Formula & Space group & System & Theory & Remark & Result \\
\hline
Sr$_5$CaSi$_2$O$_{10}$ (102) surface & No. 103 & - & the study of adsorption in HSE06 (starting from r²SCAN's structures) & on one of two sides that nearly tie; at this coverage & DFT-HSE06 adsorption energy of atomic hydrogen 0.18 eV \\
SrCaI$_4$ (001) surface & No. 19 & - & r²SCAN+rVV10 & - & surface formation energy 0.29 J/m^2 \\
CsTa2O5F & I-4m2 & - & r²SCAN & - & total magnetic moment per atom 0.00 μB per atom \\
Ga2SiO4 & Pna21 & - & HSE06 & - & calculated minimum direct band gap 3.66 eV; calculated electronic band gap E$_g$ with SOC included 3.41 eV \\
KZr$_2$Pt$_3$As$_3$ & No. 156 & - & r²SCAN & - & total magnetic moment per atom 0.00 μB per atom \\
LiSrAlF$_6$ (lithium strontium hexafluoroaluminate) & No. 163 & - & r²SCAN & - & compression modulus 66 GPa \\
CaThB$_4$C$_2$ & No. 166 & - & r²SCAN & - & volume per atom 12.1 Å^3/atom \\
Cu$_2$HfI$_6$ & No. 147 & - & r²SCAN+rVV10 & - & modulus of elasticity in shear 9 GPa; Young's modulus (Y) 23 GPa \\
Ni$_4$Al$_7$Se$_2$ & No. 166 & - & r²SCAN & - & E$_{form}$ -0.59 eV atom⁻¹ \\
HgAu$_2$SnTe$_4$ & No. 121 & - & r²SCAN+rVV10 & with most of the surface rearranged & average surface energy γ$_{avg}$ of the Wulff particle 0.27 J/m^2; proportion of the equilibrium particle surface occupied by the dominant facet type 39 %; equilibrium crystal shape (ECS) flatness 1.67; elongation of the equilibrium crystal habit 1; Wulff shape sphericity Ψ 0.89; 5 nm particle formation energy 0.000 eV atom⁻¹ \\
Sc3Os2Si3 & Cmcm & - & r²SCAN & - & volume per atom 16.9 Å^3/atom \\
CsNaLiSb & No. 31 & - & r²SCAN+rVV10 & - & modulus of elasticity in shear 8 GPa; Young's modulus (Y) 21 GPa \\
Li$_{12}$Hf$_5$TiN$_{12}$ & No. 1 & - & r²SCANh & - & volume per atom 9.7 Å^3/atom \\
Pd$_4$Hg$_5$Sb (010) surface & No. 65 & - & r²SCAN & - & vacuum work function 4.17 eV \\
A15 Mo3Pt & Pm-3n & (100) surface & r²SCAN & - & vacuum work function 4.46 eV \\
BaLa$_7$Sb$_6$ & No. 4 & - & r²SCAN+rVV10 & - & theoretical density 6.55 g/cm3; formation energy with respect to competing phases 28 meV per atom; E$_{coh}$ per atom 4.79 eV atom⁻¹; DOS at the Fermi level 0.97 per eV per atom \\
Pb$_2$VO$_4$ & No. 135 & - & r²SCAN & - & theoretical density 7.94 g/cm3; formation energy with respect to competing phases 85 meV per atom; E$_{coh}$ per atom 4.94 eV atom⁻¹ \\
CoCu$_3$Be$_8$ (11$\bar{2}$0) surface & No. 160 & - & r²SCAN & - & vacuum work function 4.49 eV \\
AgAlSi$_2$As$_4$ & No. 82 & - & HSE06 & - & volume per atom 22.3 Å^3/atom \\
LiMnO$_4$ (lithium permanganate) & No. 12 & - & r²SCAN+rVV10 & - & theoretical density 2.78 g/cm3; formation energy with respect to competing phases 200 meV per atom; E$_{coh}$ per atom 4.22 eV atom⁻¹ \\
AgCdSCl & No. 115 & - & HSE06+D3 & - & E$_{form}$ -0.59 eV atom⁻¹ \\
Hf$_3$Cu$_2$Ag (311) surface & No. 227 & - & r²SCAN & - & surface formation energy 1.79 J/m^2 \\
PbHg2Sc3Hf3N5 & P3m1 & - & r²SCAN & - & E$_{form}$ -1.52 eV atom⁻¹ \\
AlTiN$_2$ & No. 166 & - & r²SCAN & - & compression modulus 281 GPa \\